Relaxed structures from a DFT study of the reaction NiCp(NO)* → Ni(cyclo[CCHCHCHCH])(NO)* + H* on Al/Ni-terminated NiAl(110) precovered with 2.1 CH3CH(CH2)CH3 per nm²

They can include metastable forms and reference structures, such as a clean host or a free molecule. Learned potentials proposed many of the starting structures, and made any amorphous part.

A slab (Al32C8H18Ni32), relaxed in rev-vdW-DF2 with the first 32 atoms held:
90
Lattice="9.9787 0 0 -3.3262 9.408 0 0 0 25" pbc="T T F"
Ni 0 0 6
Al 2.495 0 6
Ni 4.989 0 6
Al 7.484 0 6
Al -0.832 2.352 6
Ni 1.663 2.352 6
Al 4.158 2.352 6
Ni 6.652 2.352 6
Ni -1.663 4.704 6
Al 0.832 4.704 6
Ni 3.326 4.704 6
Al 5.821 4.704 6
Al -2.495 7.056 6
Ni 0 7.056 6
Al 2.495 7.056 6
Ni 4.989 7.056 6
Al 0.832 1.176 8.037
Ni 3.326 1.176 8.037
Al 5.821 1.176 8.037
Ni 8.316 1.176 8.037
Ni 0 3.528 8.037
Al 2.495 3.528 8.037
Ni 4.989 3.528 8.037
Al 7.484 3.528 8.037
Al -0.832 5.88 8.037
Ni 1.663 5.88 8.037
Al 4.158 5.88 8.037
Ni 6.653 5.88 8.037
Ni -1.663 8.232 8.037
Al 0.832 8.232 8.037
Ni 3.326 8.232 8.037
Al 5.821 8.232 8.037
Ni 0.016 0.002 10.006
Ni 1.67 2.338 10.013
Al -0.817 2.355 10.047
Al 0.844 4.692 10.034
Ni 0.001 7.046 10.012
Al -2.479 7.069 10.021
Al -0.825 9.401 10.043
Ni 1.649 9.387 9.99
Al 4.168 9.402 10.01
Al 4.17 2.355 10.069
Ni 6.681 2.365 10.076
Ni 3.372 4.723 10.147
Al 5.83 4.688 10.101
Ni 8.31 4.692 10.073
Al 2.498 7.035 10.069
Ni 4.979 7.023 10.081
Ni 8.337 1.152 11.921
Ni 6.715 5.982 11.924
Ni 3.357 8.269 11.919
Ni 3.323 1.125 11.972
Ni 0.016 3.52 11.971
Ni 4.998 3.469 12.047
Ni 1.629 5.825 11.957
Ni -1.638 8.233 11.969
Al 5.813 1.105 12.061
Al 2.492 3.469 12.128
Al 0.849 8.205 12.144
Al 5.854 8.264 12.11
Al 0.839 1.167 12.165
Al -0.809 5.882 12.159
Al 7.523 3.502 12.28
Al 4.17 5.908 12.413
H 5.215 3.656 13.871
C 6.342 3.553 13.992
H 6.519 1.426 14.428
H 2.622 5.924 14.429
C 3.726 6.027 14.418
H 6.59 4.517 14.474
H 3.986 8.175 14.491
H 6.264 7.093 14.733
H 8.742 2.441 14.874
H 4.115 5.137 14.946
C 6.56 2.391 14.985
C 4.125 7.306 15.171
H 4.459 2.235 15.562
C 7.942 2.471 15.631
C 5.594 7.27 15.593
C 5.447 2.349 16.036
H 2.166 7.646 16.077
H 5.902 8.215 16.068
H 8.048 3.412 16.197
H 8.101 1.635 16.33
H 5.765 6.454 16.315
C 3.219 7.543 16.385
H 5.436 3.281 16.626
H 5.589 1.508 16.732
H 3.508 8.458 16.927
H 3.283 6.697 17.089
